Simulation summary

When the magnesium-hydrogen pair (Mg<sub>Al</sub>–H<sub>i</sub>) in corundum (alumina) (charge +1, spin 1/2, about C1 symmetry, nucleus: Mg with 6 O at 1.89 to 2.22 Å, part of the defect, 3.34 Å from the atom with the most spin) is calculated with DD-PBE0 on HSE06 geometries (remark: this charge is never the stable one), the quadrupole coupling eQVzz/h of ²⁵Mg is 14.2 MHz and the net spin on the atom (in its Voronoi cell) is -0.001 electrons.
We ran DD-PBE0 on HSE06 geometries on the magnesium-vacancy pair (Mg<sub>Zn</sub>–V<sub>Zn</sub>) in ZnO (zinc oxide) (charge -1, spin 1/2, about Cs symmetry, nucleus: Mg with 4 O at 1.88 to 1.98 Å, part of the defect, 3.36 Å from the atom with the most spin) and found that its quadrupole coupling eQVzz/h of ²⁵Mg is -6.90 MHz and its net spin on the atom (in its Voronoi cell) is -0.001 electrons.
When the nitrogen-vacancy pair (N<sub>O</sub>–V<sub>Mg</sub>) in MgO (magnesium oxide) (charge -2, spin 1/2, about C4v symmetry, nucleus: Mg with 5 O at 2.07 to 2.11 Å and 1 N at 2.10 Å, 2.1 Å from the atom with the most spin) is calculated with r2SCAN on HSE06 geometries, the quadrupole coupling eQVzz/h of ²⁵Mg is 0.77 MHz and the net spin on the atom (in its Voronoi cell) is 0.055 electrons.
When a magnesium substitutional on tin (Mg<sub>Sn</sub>) in rutile tin dioxide (charge -1, spin 1/2, about Cs symmetry, nucleus: Mg with 6 O at 2.02 to 2.20 Å, part of the defect, 2.2 Å from the atom with the most spin) is calculated with PBEsol on HSE06 geometries, the quadrupole coupling eQVzz/h of ²⁵Mg is 3.86 MHz and the net spin on the atom (in its Voronoi cell) is -0.004 electrons.
When the carbon-magnesium pair (C<sub>Si</sub>–Mg<sub>Si</sub>) in α-quartz silica (P3<sub>2</sub>21, No. 154) (charge -1, spin 1/2, about C1 symmetry, nucleus: Mg with 4 O at 1.87 to 2.00 Å, part of the defect, 3.67 Å from the atom with the most spin) is calculated with PBEsol on HSE06 geometries, the quadrupole coupling eQVzz/h of ²⁵Mg is 11.6 MHz and the net spin on the atom (in its Voronoi cell) is -0.001 electrons.
When the magnesium-vacancy pair (Mg<sub>Si</sub>–V<sub>C</sub>) in 4H-silicon carbide (4H polytype, charge +1, spin 1/2, on the hexagonal site of Si and the quasi-cubic site of C, about C1 symmetry, nucleus: Mg with 3 C at 2.08 to 2.21 Å, part of the defect, 2.21 Å from the atom with the most spin) is calculated with PBEsol on HSE06 geometries, the quadrupole coupling eQVzz/h of ²⁵Mg is -16.1 MHz and the net spin on the atom (in its Voronoi cell) is 0.050 electrons.
When a magnesium substitutional on aluminum (Mg<sub>Al</sub>) in AlN (aluminum nitride) (charge 0, spin 1/2, about C3v symmetry, nucleus: Mg with 4 N at 1.99 to 2.25 Å, part of the defect, 2.25 Å from the atom with the most spin) is calculated with PBEsol on HSE06 geometries, the quadrupole coupling eQVzz/h of ²⁵Mg is 17.8 MHz and the net spin on the atom (in its Voronoi cell) is 0.018 electrons.
When Mg on Hf's site next to N on O's site in monoclinic HfO2 (P21/c) (charge +2, spin 1/2, on the O site with 3 Hf at a mean 2.08 Å, about C1 symmetry, nucleus: Mg with 4 O at 1.93 to 2.02 Å and 1 N at 2.03 Å, part of the defect, 2.03 Å from the atom with the most spin) is calculated with PBEsol on HSE06 geometries, the quadrupole coupling eQVzz/h of ²⁵Mg is 12.4 MHz and the net spin on the atom (in its Voronoi cell) is 0.024 electrons.
We ran DD-PBE0 on HSE06 geometries on a magnesium substitutional on titanium (Mg<sub>Ti</sub>) in anatase titanium dioxide (charge -1, spin 1/2, about C2v symmetry, nucleus: Mg with 6 O at 2.01 to 2.18 Å, part of the defect, 2.18 Å from the atom with the most spin) (remark: this charge is never the stable one) and found that its quadrupole coupling eQVzz/h of ²⁵Mg is 4.72 MHz and its net spin on the atom (in its Voronoi cell) is -0.002 electrons.
We ran HSE06 on a substitutional magnesium impurity (Mg<sub>C</sub>) in diamond (carbon) (charge -1, spin 1/2, about C3v symmetry, nucleus: Mg with 12 C at 1.83 to 2.57 Å, part of the defect, 1.88 Å from the atom with the most spin) and found that its quadrupole coupling eQVzz/h of ²⁵Mg is 31.0 MHz, its field-gradient asymmetry η is 0.00, its net spin on the atom (in its Voronoi cell) is 0.062 electrons, its net s spin on the atom (in its PAW sphere) is -0.004 electrons, its net p spin on the atom (in its PAW sphere) is 0.037 electrons and its net d spin on the atom (in its PAW sphere) is 0.019 electrons.
We ran HSE06 on Mg on Si's site next to O on N's site in beta-Si3N4 (P63/m) (charge +1, spin 1, on the N site with 3 Si at a mean 1.74 Å, about C1 symmetry, nucleus: Mg with 3 N at 1.90 to 2.01 Å and 1 O at 1.94 Å, part of the defect, 1.97 Å from the atom with the most spin) and found that its quadrupole coupling eQVzz/h of ²⁵Mg is -10.5 MHz, its field-gradient asymmetry η is 0.61, its net spin on the atom (in its Voronoi cell) is -0.001 electrons, its net s spin on the atom (in its PAW sphere) is -0.003 electrons, its net p spin on the atom (in its PAW sphere) is -0.003 electrons and its net d spin on the atom (in its PAW sphere) is 0.001 electrons.